Mg2Te3O8 in C2/c | DFT-r2SCAN | static permittivity that screens a point charge 13.2
hexagonal antiperovskite Ba3SbN(11-20) | r²SCAN+rVV10 | surface energy 0.70 J/m²
Mo2Si in I4/mcm | DFT-PBEsol | energy of formation -0.36 eV per atom
Ca5Sn2As6 in Pbam | r²SCAN+rVV10 | volume 25.4 Å³ per atom
As2TeSe2 in C2/m | r²SCAN+rVV10 | energy of formation -0.09 eV per atom
NaNi2In9 in P6/mmm | r²SCAN+rVV10 | shear modulus 25 GPa | Young's modulus 66 GPa
NiIrO4 in Cmmm | DFT-r2SCAN | largest atomic moment 1.47 μB | magnetisation 0.00 T | size of the spin polarisation at Fermi level 0.00 % | lead of parallel spins over the best other order -16 meV per magnetic atom
CaLaNi(010) in Cmcm | RPBE | adsorption energy of H by RPBE -0.55 eV | adsorption energy of CH3 by RPBE 0.49 eV | adsorption energy of H less that of CH3 by RPBE -1.04 eV
ThFe2Co3 in Cmmm | DFT-r2SCAN | net moment 1.49 μB per atom
BaPt2Al5(011) in Immm | DFT-r2SCAN | surface energy 1.24 J/m²
Ba15Cu8ScO24 in P1 | r²SCAN+U (remark: the magnetic order is undecided) | net moment 0.02 μB per atom
GeNb2Te4 in P21/c | r²SCAN+rVV10 | shear modulus 26 GPa | Young's modulus 64 GPa
TaOsB in Pmma | r²SCAN+rVV10 | net moment 0.00 μB per atom
InVTe2O8 in P21/c, scheme: MBD-FI, parts: layers | HSE06+TS (on r²SCAN+U+rVV10's structures) | exfoliation energy in HSE06+TS 31.0 meV/Å²
ordered Ga0.875Al0.125P(110) in F-43m | DFT-r2SCAN | surface energy 0.93 J/m²
Mg2HgSe3 in I-4m2, (001) surface | r²SCAN+rVV10 | surface energy 0.29 J/m²
InO in Pbca | DFT-HSE06 | energy of formation -1.29 eV per atom
K3VSe4 in I-42m | DFT-HSE06 | theoretical least direct gap 2.35 eV | theoretical band gap with spin-orbit coupling 2.28 eV
CsTlO2(11-22) in P63/mmc | r²SCAN+rVV10 (remark: about 1.2 eV less on a face of like energy) | semilocal electron affinity 2.54 eV | semilocal ionisation energy 3.97 eV
NaMo6Se8 in P1 | r²SCANh | net moment 0.00 μB per atom
W11MoO36 in P1 | DFT-HSE06 | theoretical band gap 3.21 eV
CaB2C6 in Fmm2 | DFT-r2SCAN | density-of-states mass of the electrons 0.71 mₑ | density-of-states mass of the holes 1.32 mₑ | electrons' least distance to the next band, among the states near their edge 0.33 eV | electron mass in the lightest direction 0.23 mₑ | electron mass in the heaviest direction 1.12 mₑ | distance from the electrons' edge to the other spin's 0.00 eV
CaGeO3 garnet | DFT-HSE06 | theoretical least direct gap 4.65 eV
CsPtGe in Cmce | DFT-r2SCAN | elongation of the equilibrium shape 1.01 | flatness of the equilibrium shape 3.26 | share of the equilibrium shape on its main form of face 57.4 % | mean surface energy of the equilibrium shape 0.33 J/m² | formation energy of a 5 nm particle -0.363 eV per atom | sphericity of the equilibrium shape 0.75
Ag2ZnSnTeS3 in Cm | HSE06 with spin-orbit coupling where it matters, at 300 K | density-of-states mass of the holes in HSE06 2.08 mₑ
triclinic CuWO4(001) | r²SCAN+U | surface energy 0.44 J/m²
ordered Sr0.25Ca0.75O in R-3m | r²SCAN+rVV10 | density 3.90 g/cm³ | energy above competing phases 21 meV/atom | cohesive energy 5.70 eV/atom
Ca16Sn15SiO48 in P-1 | r²SCANh | energy of formation -2.52 eV per atom
Th4Pd15Tl in P4/m | DFT-r2SCAN | shear modulus 58 GPa | Young's modulus 153 GPa
La3BiO in Pm-3m, (100) surface | r²SCAN+rVV10 | surface energy 0.84 J/m²
Ruddlesden–Popper Sr3Zr2O7(100) in Cmc21 | DFT-r2SCAN | surface energy 0.79 J/m²
Hf7Sn8SiO32(211) in Fmmm | DFT-r2SCAN | surface energy 1.58 J/m²